DFT (r2SCAN) run on tetragonal Ti2CeGe2Sb in P4mm finished: N(E) within ~0.2 eV of EF = 1.082 states/eV per atom, degree of spin polarisation around EF = 59.15 %, largest atomic spin magnetic moment = 1.035 μ_B
DFT (PBEsol) run on rhombohedral ordered Ge0.5Si2.5N4 in R-3m, (0001) biaxial strain, ε = -2% finished: wavenumber of the lowest-lying optical phonon at the Brillouin zone centre (negative if imaginary) = 229.0 cm^-1, average high-frequency dielectric constant = 5.443, direction-averaged n(0) = 2.333, ne − no = 0.062
rev-vdW-DF2 run on hexagonal Ga2PCl in P-6m2 finished: reciprocal of the direction-averaged inverse hole effective mass = 0.981 m0
PET-OMat-S (machine-learned potential) run on cubic strontium stannate in Pm-3m, at the lattice parameters of SrTiO3 (remark: without LO-TO splitting) finished: highest phonon wavenumber at q = 0 (without LO–TO splitting) = 842 cm^-1
PBE0 run on rhombohedral ordered AlP0.25As0.75 in R3m finished: calculated band gap = 2.84 eV
DFT (PBE) run on tetragonal TiYO2S in P4/mmm finished: wavenumber of the lowest-lying optical phonon at the Brillouin zone centre (negative if imaginary) = -164.6 cm^-1
MACE-MPA-0 (machine-learned potential) run on rhombohedral PbB2SnO6 in R-3 finished: modulus of rigidity (Hill average) = 46.44 GPa, Hill-averaged Young's modulus = 122.0 GPa, second-order elastic constant C11 = 222.0 GPa, second-order elastic constant C12 = 79.25 GPa, second-order elastic constant C13 = 79.80 GPa, second-order elastic constant C33 = 115.6 GPa
DFT (LDA) run on Ba2ZnBiSb in Ima2 finished: calculated band gap = 0.27 eV
DFT (r2SCAN) run on ZrSnS4, sheet finished: calculated smallest valence-to-conduction band gap at the same k-point = 1.306 eV
DFT (PBE) run on tetragonal Al3As2Sb in I-4m2 finished: density = 3.807 g cm⁻³, mean NN distance = 2.533 Å, lattice constant a = 4.174 Å, average of the 4 shortest interatomic distances from the Al site = 2.555 Å
PBEsol+SOC run on rock-salt indium monotelluride finished: N(E) within ~0.2 eV of EF = 0.504 states/eV per atom, Fermi velocity averaged over the Fermi surface = 9.197 10⁵ m/s
DFT (PBEsol) run on monoclinic SnSi5C6 in Pm, (001) biaxial strain, ε = -0.75% finished: conduction-band effective mass = 0.29 m0
DFT (PBE) run on orthorhombic Si2As2O in Cmc21 finished: conduction-band effective mass = 0.43 m0
vdW-DF-cx run on trigonal TiHfSi2C4 in P3m1, (0001) biaxial strain, ε = +3% finished: E_strain = 23.44 meV atom⁻¹, average of the two in-plane principal stresses (tension taken as positive) = 9.715 GPa
HSE06@PBE run on Ga8P5As3 in Pm finished: calculated band gap = 1.61 eV
LAK run on cubic calcium titanate, external pressure of 1.5 GPa (remark: doubtful) finished: reciprocal of the direction-averaged inverse hole effective mass = 1.184 m0
DFT (r2SCAN) run on orthorhombic CuAgCo in Imm2 finished: Fermi velocity averaged over the Fermi surface = 3.988 10⁵ m/s, degree of spin polarisation around EF = -56.32 %, largest atomic spin magnetic moment = 1.833 μ_B
DFT (PBE) run on Li3AuB4C4 in P2/m, on the lattice of Li3AgB4C4 finished: mean NN distance = 1.863 Å, average of the 18 shortest interatomic distances from the Au site = 2.684 Å
PET-MAD-S 1.6 (machine-learned potential) run on Ti9Nb in P-6m2 finished: volume = 17.6 Å^3/atom
DFT (PBE) run on orthorhombic CdSn2MgS4 in Cmmm, external pressure of 6 GPa finished: N(E) within ~0.2 eV of EF = 0.156 states/eV per atom
DFT (PBE) run on fluorite-type cobalt disilicide, +1% [111] uniaxial strain finished: wavenumber of the lowest-lying optical phonon at the Brillouin zone centre (negative if imaginary) = 317.2 cm^-1
DFT (r2SCAN) run on perovskite BaZrS3 in Pnma, +1% biaxial strain in the (100) plane finished: volume = 25.0 Å^3/atom
DFT (PBEsol) run on cubic cesium thallium trichloride in Fm-3m, biaxially strained by -3% in the (001) plane, cell otherwise fixed finished: E_strain = 12.94 meV atom⁻¹, average of the two in-plane principal stresses (tension taken as positive) = -2.007 GPa
DFT (PBEsol) run on ilmenite FeTiO3 in R-3, +1% [0001] uniaxial strain finished: N(E) within ~0.2 eV of EF = 0.396 states/eV per atom, degree of spin polarisation around EF = -100 %, largest atomic spin magnetic moment = 3.353 μ_B, E_strain = 0.649 meV atom⁻¹, tension-positive uniaxial stress = 2.009 GPa; vs observed: unstrained FeTiO3 (R-3): ordered moment = 4 μB (for Fe, approximate, neutron diffraction)